Computed values

Hf3SSe5 (space group P31m) / r2SCAN+D3(BJ) / heat of formation -1.61 eV/atom
HfO₂Sc (space group P6₃/mmc) / r2SCAN+rVV10 / heat of formation -2.76 eV/atom
Po₃S₂Se₄ (space group P1) / PET-MAD-S 1.6+D3(BJ) (machine-learned potential) / heat of formation -0.03 eV/atom
Al₅Nb₃ (space group Fmm2) / MACE-MPA-0 (machine-learned potential) / heat of formation -0.20 eV/atom